orthorhombic VZnO3 [Cmcm, No. 63], (010) surface plane, thickness t = 20.3 Å
functional: BEEF-vdW
magnetic moment: 0.20 μB per atom

orthorhombic Mn2CrSrF8 [Cmmm, No. 65], (100) surface plane, thickness t = 7.0 Å
functional: PBEsol
remark: not the ground state
magnetic moment: 1.17 μB per atom

tetragonal PdPtCoV [I-4m2, No. 119], (100) surface plane, thickness t = 3.7 Å
functional: PBEsol
remark: doubtful
magnetic moment: 0.01 μB per atom

orthorhombic Pt2Pd3Fe4 [Imm2, No. 44]
functional: HSE06
remark: doubtful: the cells may differ in a second way, such as a distortion that only some of them made, so their differences needn't come from the stated change
magnetic moment: 1.65 μB per atom

monoclinic Fe3Pt2Si2 [C2/m, No. 12]
functional: PBEsol
magnetic moment: 0.86 μB per atom

Co2AlSi [Fm-3m], (110) surface, 7.9 Å film
functional: r²SCAN
magnetic moment: 0.29 μB per atom

tetragonal Ni4Co3V [I4/mmm, No. 139], (100) surface plane, thickness t = 8.6 Å
functional: r²SCAN
remark: doubtful
magnetic moment: 0.79 μB per atom

cubic RuMnCrSb [F-43m, No. 216]
functional: r²SCAN
magnetic moment: 1.95 μB per atom

hexagonal PbAgCe [P6_3mc, No. 186]
functional: r²SCAN
magnetic moment: 0.35 μB per atom

MnO2, thin (001)-oriented layer, ~10 Å thick, outermost O replaced by Se
functional: HSE06
magnetic moment: 1.06 μB per atom

monoclinic Pt2Ni3Rh3Ag [Cm, No. 8]
functional: HSE06
magnetic moment: 0.84 μB per atom

monoclinic VNb3O8 [Pm, No. 6]
functional: r²SCAN
magnetic moment: 0.25 μB per atom

tetragonal CuCeOTe [P4/nmm, No. 129], (100) surface plane, thickness t = 6.0 Å
functional: r²SCAN
magnetic moment: 0.25 μB per atom

hexagonal Gd2O3
functional: EV93
magnetic moment: 2.80 μB per atom

orthorhombic ordered Mn2Ga0.5Al0.5 [Cmmm, No. 65], (100) surface plane, thickness t = 3.9 Å
functional: PBEsol
remark: doubtful
magnetic moment: 0.01 μB per atom

monoclinic Sn2VS5Se [Cm, No. 8], two-dimensional crystal, thickness 1 layer
functional: r²SCAN+D3(BJ)
magnetic moment: 0.11 μB per atom

tetragonal Fe3S [I-4, No. 82], (100) surface plane, thickness t = 8.9 Å
functional: HISS
magnetic moment: 2.15 μB per atom

hexagonal GaCo3Sc2 [P6_3/mmc, No. 194], (10-10) surface plane, thickness t = 8.6 Å
functional: HISS
magnetic moment: 0.67 μB per atom

rhombohedral Ni2PdCo [R3m, No. 160], (11-20) surface plane, thickness t = 6.4 Å
functional: PBEsol
magnetic moment: 0.89 μB per atom

tetragonal NiCo3Mn4 [I4/mmm, No. 139]
functional: r²SCAN+rVV10
magnetic moment: 2.14 μB per atom

cubic IrMn3 [Fm-3m, No. 225]
functional: PBEsol
remark: doubtful
magnetic moment: 1.45 μB per atom

TiAu2Cu [P4/mmm], (110) surface, 6.3 Å film
functional: r²SCAN
remark: doubtful
magnetic moment: 0.28 μB per atom

tetragonal ZrTiCrN3 [I4mm, No. 107], (110) surface plane, thickness t = 8.7 Å
functional: HSE06
magnetic moment: 0.44 μB per atom

RbUAuSe3 [Cmcm], (110) surface, 11.9 Å film
functional: PBEsol
magnetic moment: 0.33 μB per atom